{"compound": "Ga4AlP2As3", "space_group": "R3m", "system": "-0.75% biaxial strain in the (0001) plane", "method": "PET-OMat-S+D3(BJ) (machine-learned potential)", "energy relative to the unstrained cell [meV/atom]": 1.228, "mean in-plane stress, positive in tension [GPa]": -1.253}